formula  space group  case  theory  result
stannite Cu2CdSnS4  -  +1.2% [001] uniaxial strain  DFT-PBEsol  volume 20.7 Å³/atom
NaSrGaF6  P312, no. 149  -  DFT-PBEsol  calculated smallest direct gap 6.289 eV
Hf4V2CN  P-3m1, no. 164  -  DFT (r2SCAN)  volume 15.8 Å³/atom
Na3IF2  P-3m1, no. 164  -  DFT (LDA)  shear modulus (Hill average) 17.57 GPa; Young's modulus (Hill average) 45.14 GPa; elastic constant C11 65.80 GPa; elastic constant C12 29.71 GPa; elastic constant C13 26.96 GPa
CuAlSnTe4  I-4, no. 82  -  DFT-PBEsol  formation energy -0.21 eV/atom
Sn2SiGe3  P3m1, no. 156  -  optB88-vdW  lowest optical phonon at the zone centre (negative if imaginary) 41.22 cm⁻¹
La2ScInO6  R-3, no. 148  -  SevenNet-0+D3(BJ) (machine-learned potential)  lowest optical phonon at the zone centre (negative if imaginary) -77.80 cm⁻¹
GeCl2  P212121, no. 19  -  rVV10  calculated band gap 2.47 eV